We ran r2SCAN on Mg occupying an Al site at the coincidence-site-lattice Σ5 (310)[001] symmetric tilt boundary in θ-CuAl2 (substituting for Al 1.6 Å from the boundary plane, one solute atom per 0.91 nm²) (remark: not checked against measurements) and found that its segregation energy from a substitutional site in bulk CuAl2 (negative if bound) is -0.11 eV.
We ran RPBE on r2SCAN geometries on substitutional Bi on the Ti site in amorphous TiB2 (mean over sites) (remark: not checked against measurements; a learned potential made the glass; other atoms move most in some hops; sites were chosen for an easy hop of the host's atom) and found that its barrier to hop into a neighbouring Ti vacancy is 1.48 eV.
When a B–C defect pair (B_{Al}–C_{N}) in wurtzite AlN (charge 0, spin 1/2, about C1 symmetry, nucleus: N with 4 Al at 1.89 to 1.91 Å, 3.03 Å from the atom with the most spin) is calculated with HSE06, the principal ¹⁴N hyperfine value (smallest in size) is 4.11 MHz, the principal ¹⁴N hyperfine value (middle in size) is 4.17 MHz, the principal ¹⁴N hyperfine value (largest in size) is 12.4 MHz and the core-polarization part of the isotropic ¹⁴N hyperfine coupling is -2.59 MHz.
We ran rev-vdW-DF2 on an ordered monolayer of the amine C4H11N (R-NH2 → RNH2*, R = butyl) on bare Pt(111) (remark: this kind of calculation missed its lab check) and found that its packing density with the lowest energy per molecule (out of 3.75, 4.28 and 5) is 3.75 molecules/nm².
When the Sb_n cluster (n = 4) on a 4H-SiC(0001) slab with all top Si atoms singly H-terminated (lowest form found, unreacted with the surface) is calculated with r2SCAN+rVV10 (remark: this method missed its lab check; rests on an intact structure that is metastable against reacting with the surface), the binding energy per atom against isolated adatoms (positive if bound) is 2.23 eV and the energy to detach one atom as an isolated adatom is 3.76 eV.
We ran harmonic transition-state theory on optB88-vdW//rev-vdW-DF2 on the reaction SiH3N(CH3)2* → N(CH3)2* + SiH3* on Si-terminated IrSi(011) (axes b < a < c) precovered with 19.1 Ir per nm² (1.57 nm² cell) (remark: the same calculation in rev-vdW-DF2 missed its lab check on clean surfaces' barriers; only an estimate, as no saddle converged; may be too fast, as any rise to the separated fragments isn't counted; a reactant or product has no intact minimum; further bonds break past the saddle) and found that its log10 of the reaction probability per collision from the gas (300 °C) is 0.0.
We ran HSE06 on an Y–Zr defect pair (Y_{Hf}–Zr_{Hf}) in m-HfO2 (charge 0, spin 1/2, about C1 symmetry, nucleus: O with 1 Zr at 1.99 Å, 1 Hf at 2.10 Å and 1 Y at 2.16 Å, 2.9 Å from the atom with the most spin) and found that its isotropic ¹⁷O hyperfine coupling a is -4.74 MHz, its axial ¹⁷O hyperfine coupling b (A∥ = a + 2b) is -4.22 MHz, its quadrupole coupling eQVzz/h of ¹⁷O is -0.91 MHz, its field-gradient asymmetry η is 0.40, its net spin on the atom (in its Voronoi cell) is 0.023 electrons and its net s spin on the atom (in its PAW sphere) is 0.001 electrons.
We ran PBEsol on polar orthorhombic (Pca21) HfO2 with Ti on 12.5% of the cation sites ((111) film at 0% biaxial strain, one quasi-random Hf28Ti4O64 cell, uniform polarization reversal with the polar and spacer layers swapping roles) (remark: the same calculation in r2SCAN+rVV10 missed its lab check; real films switch at far lower fields) and found that its intrinsic coercive field from the path's steepest slope (forward) is 9.0 MV/cm and its intrinsic coercive field from the path's steepest slope (backward) is 8.8 MV/cm.